lead-doped R3m InGaZnO<sub>4</sub> with a dopant concentration of 1.4×10²¹ cm⁻³ (11.1% of the indium sites), Ga and Zn on separate crystal planes, periodically arranged neutral dopants, cell fixed to the undoped r2SCAN one, spin-orbit interaction omitted by LAK on r2SCAN geometries (remark: not checked against measurements; its carriers are neither clearly free nor bound) => mean energy of the minority-spin Pb s level in the conduction band (above the valence band edge) 2.10 eV, bottom of the minority-spin Pb s level in the conduction band (above the valence band edge) 1.93 eV, top of the minority-spin Pb s level in the conduction band (above the valence band edge) 2.20 eV, filling of the minority-spin Pb s level in the conduction band 0.0 %, share on Pb of the minority-spin Pb s level in the conduction band 34 %